Formula, Symmetry, System, Theory, Remark, Formation enthalpy [eV/atom], measured
PbSSeZn, "P2/m, monoclinic", -, OFR2, doubtful: it includes the strain energy of another functional's geometry, -0.40, -
Bi2SbSe4, "Imma, orthorhombic", -, DFT-r2SCAN, -, -0.27, -
Ag9Zn2, "C2/m, monoclinic", -, vdW-DF-cx, doubtful: it includes the strain energy of another functional's geometry, -0.04, -
F4GePt, "Pmn2_1, orthorhombic", -, DFT-PBEsol, -, -1.24, -
FHMgO, "Pmn2_1, orthorhombic", -, DFT (LDA), doubtful: it includes the strain energy of another functional's geometry, -2.75, -
GePb3Se4, "Pm, monoclinic", P1 ordered phase, r2SCAN+rVV10, -, -0.37, -
AlLi2, "Cmcm, orthorhombic", -, DFT-PBEsol, -, -0.10, -
LaCoSbS, R-3m, -, DFT-PBEsol, -, -0.90, -
α-Mn2O3, "Ia-3, cubic", -, DFT-PBEsol, -, -1.64, "formation enthalpy = -958 kJ/mol (cubic, 298 K)"
La2Pd2Sn, "P4/mbm, tetragonal", -, DFT-HSE06, doubtful: it includes the strain energy of another functional's geometry, -1.05, -
double perovskite La2O6PtZn, -, -, TM, -, -2.34, -
KLiZnS2, I-4m2, -, DFT (LDA), doubtful: it includes the strain energy of another functional's geometry, -1.24, -
Co4IrNi3, "C2/m, monoclinic", -, SOGGA, doubtful: it includes the strain energy of another functional's geometry, 0.05, -
Ba2Au2HfS5, C2/m, -, MS0, doubtful: it includes the strain energy of another functional's geometry, -1.34, -
Ga2HgO2Se2, "P1, triclinic", -, DFT-r2SCAN, -, -1.01, -
GaNiW6, "Pm-3, cubic", -, DFT (LDA), -, 0.06, -
Cu3In2Pd2, "C2/m, monoclinic", -, MACE-MPA-0 (machine-learned potential), -, -0.21, -
Zn2SnSiO6, R3, -, DFT-r2SCAN, -, -1.99, -
Cd3STe4Zn2, "Cm, monoclinic", -, PET-OMat-S (machine-learned potential), -, -0.49, -
RhV2, "I4/mmm, tetragonal", -, SevenNet-0 (machine-learned potential), -, -0.38, -
CoCuNiTi, "F-43m, cubic", -, revTPSS, -, -0.08, -
Al6As7BiIn2, "P3m1, trigonal", -, rSCAN, doubtful: it includes the strain energy of another functional's geometry, -0.46, -
Co7Ge3Si, "P-6m2, hexagonal", -, DFT-PBEsol, -, -0.24, -
Ba2Bi2S7, "Imma, orthorhombic", -, MACE-MPA-0 (machine-learned potential), -, -0.75, -
CsI4MgRb, "Cmcm, orthorhombic", -, DFT-r2SCAN, -, -1.65, -
Cs2KRbS6, Cm, -, MS0, -, -0.96, -
AlNi7, "Fm-3m, cubic", -, OFR2, -, -0.20, -
CaTiPt6, P4/mmm, -, TM, doubtful: it includes the strain energy of another functional's geometry, -0.70, -
Hf2NSc, "P6_3/mmc, hexagonal", -, DFT-PBEsol, -, -0.98, -
Cs3GeSb3, "Cm, monoclinic", -, GAM, doubtful: it includes the strain energy of another functional's geometry, -0.25, -
Cr5CuSe8, "F-43m, cubic", -, PET-OMat-S (machine-learned potential), -, -0.47, -
Hf2ZnAl, Pmmm, -, DFT-HSE06, doubtful: it includes the strain energy of another functional's geometry, -0.24, -